At the ωB97M-V//ωB97X-D3(BJ) level, gaseous NiS (name: nickel monosulfide) (remark: not checked against measurements) shows a vertical ionization energy of 8.59 eV and an adiabatic ionization energy of 8.55 eV. According to B2GP-PLYP-D3(BJ)//ωB97X-D3(BJ), gaseous BMe(AsH3) (name: (arsine)(methyl)boron) (remark: not checked against measurements; a ground state's spin is unsure) has a vertical ionization energy of 7.67 eV and an adiabatic ionization energy of 6.35 eV. According to r2SCAN-D4//ωB97X-D3(BJ), gaseous GeMe3 (name: trimethylgermanium) (remark: not checked against measurements) has a vertical ionization energy of 7.34 eV, an adiabatic ionization energy of 6.36 eV, a vertical electron affinity of 0.42 eV, an adiabatic electron affinity of 1.13 eV and an anion vertical detachment energy of 1.63 eV. At the r2SCAN-D4//ωB97X-D3(BJ) level, gaseous IrO2Br (name: bromodioxoiridium) (remark: not checked against measurements) shows a vertical ionization energy of 9.97 eV, an adiabatic ionization energy of 9.83 eV, a vertical electron affinity of 2.00 eV, an adiabatic electron affinity of 2.52 eV and an anion vertical detachment energy of 2.71 eV. According to CCSD(T)//ωB97X-D3(BJ), gaseous GeHMe3 (name: trimethylgermane) (remark: not checked against measurements) has a vertical ionization energy of 10.50 eV and an adiabatic ionization energy of 9.39 eV. According to r2SCAN-D4//ωB97X-D3(BJ), gaseous VCl2 (name: vanadium dichloride) (remark: not checked against measurements) has a vertical ionization energy of 9.18 eV, an adiabatic ionization energy of 8.86 eV, a vertical electron affinity of 1.41 eV, an adiabatic electron affinity of 1.57 eV and an anion vertical detachment energy of 1.83 eV. At the CCSD(T)//ωB97X-D3(BJ) level, gaseous TeH(SMe) (name: hydrido(methanethiolato)tellurium) (remark: not checked against measurements) shows a vertical ionization energy of 8.65 eV, an adiabatic ionization energy of 8.10 eV, an adiabatic electron affinity of 0.81 eV and an anion vertical detachment energy of 1.60 eV. According to ωB97M-V//ωB97X-D3(BJ), gaseous CoCp(CO) (name: carbonyl(cyclopentadienyl)cobalt) has a vertical ionization energy of 7.47 eV. At the B2GP-PLYP-D3(BJ)//ωB97X-D3(BJ) level, gaseous MoH2Cl (name: chlorodihydridomolybdenum) (remark: not checked against measurements) shows a vertical ionization energy of 8.91 eV, an adiabatic ionization energy (the cation is rearranged) of 7.99 eV, a vertical electron affinity of 1.15 eV, an adiabatic electron affinity of 1.90 eV and an anion vertical detachment energy of 2.60 eV. According to PBE0-D3(BJ)//ωB97X-D3(BJ), gaseous BMe2Cl (name: chlorodimethylborane) has a vertical ionization energy of 10.49 eV and an adiabatic ionization energy of 10.08 eV. According to PBE0-D3(BJ)//ωB97X-D3(BJ), gaseous TiCl3(NH3) (name: amminetrichlorotitanium) (remark: not checked against measurements) has a vertical ionization energy of 7.77 eV, an adiabatic ionization energy of 7.38 eV, a vertical electron affinity of 0.84 eV, an adiabatic electron affinity of 1.38 eV and an anion vertical detachment energy of 1.92 eV. According to PBE0-D3(BJ)//ωB97X-D3(BJ), gaseous WO2H(OiPr) (name: hydrido(isopropoxo)dioxotungsten) (remark: not checked against measurements) has a vertical ionization energy of 10.73 eV, an adiabatic ionization energy of 10.31 eV, a vertical electron affinity of 0.43 eV, an adiabatic electron affinity of 1.11 eV and an anion vertical detachment energy of 2.12 eV. According to ωB97M-V//ωB97X-D3(BJ), gaseous TaCl(OMe) (name: chloro(methoxo)tantalum) (remark: not checked against measurements; a ground state's spin is unsure; spin-contaminated) has a vertical ionization energy of 7.57 eV, an adiabatic ionization energy of 7.31 eV, a vertical electron affinity of 0.75 eV and an adiabatic electron affinity of 0.84 eV. According to r2SCAN-D4//ωB97X-D3(BJ), gaseous Zr(OH)3 (name: trihydroxozirconium) (remark: not checked against measurements) has a vertical ionization energy of 6.54 eV, an adiabatic ionization energy of 6.33 eV, a vertical electron affinity of 0.01 eV, an adiabatic electron affinity of 0.18 eV and an anion vertical detachment energy of 0.61 eV. According to r2SCAN-D4//ωB97X-D3(BJ), gaseous HfO (name: hafnium monoxide) (remark: not checked against measurements) has a vertical ionization energy of 7.63 eV. According to r2SCAN-D4//ωB97X-D3(BJ), gaseous HfH2F (name: fluorodihydridohafnium) (remark: not checked against measurements; a structure keeps a stray imaginary mode) has a vertical ionization energy of 8.15 eV, an adiabatic ionization energy of 7.51 eV, a vertical electron affinity of 0.52 eV and an adiabatic electron affinity of 0.61 eV. At the PBE0-D3(BJ)//ωB97X-D3(BJ) level, gaseous SiH2Cl2 (name: dichlorosilane (DCS)) shows a vertical ionization energy of 11.28 eV and an adiabatic ionization energy of 11.07 eV. According to PBE0-D3(BJ)//ωB97X-D3(BJ), gaseous MoCl(CO)5 (name: pentacarbonylchloromolybdenum) (remark: not checked against measurements) has a vertical ionization energy of 8.25 eV, an adiabatic ionization energy of 7.96 eV, a vertical electron affinity of 3.15 eV, an adiabatic electron affinity of 3.48 eV and an anion vertical detachment energy of 3.75 eV. At the PBE0-D3(BJ)//ωB97X-D3(BJ) level, gaseous AsH(OH) (name: hydrido(hydroxo)arsenic) (remark: not checked against measurements) shows a vertical ionization energy of 8.49 eV, an adiabatic ionization energy of 8.39 eV, a vertical electron affinity of 0.57 eV, an adiabatic electron affinity of 0.87 eV and an anion vertical detachment energy of 1.10 eV. According to ωB97M-V//ωB97X-D3(BJ), gaseous Ge(OEt)4 (name: tetraethoxygermane) (remark: not checked against measurements) has a vertical ionization energy of 10.00 eV and an adiabatic ionization energy of 9.12 eV. At the B2GP-PLYP-D3(BJ)//ωB97X-D3(BJ) level, gaseous Ge(hmds) (name: (bis(trimethylsilyl)amido)germanium) (remark: not checked against measurements) shows a vertical ionization energy of 6.04 eV, an adiabatic ionization energy of 5.64 eV, a vertical electron affinity of 0.40 eV, an adiabatic electron affinity of 0.78 eV and an anion vertical detachment energy of 1.05 eV. At the ωB97M-V//ωB97X-D3(BJ) level, gaseous InCl3(PMe3) (name: trichloro(trimethylphosphine)indium) (remark: not checked against measurements) shows a vertical ionization energy of 9.96 eV, an adiabatic ionization energy (the cation is in loosely held pieces) of 8.86 eV, an adiabatic electron affinity of 1.33 eV and an anion vertical detachment energy of 2.71 eV. According to PBE0-D3(BJ)//ωB97X-D3(BJ), gaseous TaF4(NH2) (name: amidotetrafluorotantalum) (remark: not checked against measurements) has a vertical ionization energy of 11.20 eV, an adiabatic ionization energy of 9.91 eV, a vertical electron affinity of 0.32 eV, an adiabatic electron affinity of 0.67 eV and an anion vertical detachment energy of 1.37 eV. According to r2SCAN-D4//ωB97X-D3(BJ), gaseous ZrCpBr (name: bromo(cyclopentadienyl)zirconium) (remark: not checked against measurements) has a vertical ionization energy of 6.46 eV, an adiabatic ionization energy of 6.43 eV and a vertical electron affinity of 0.86 eV.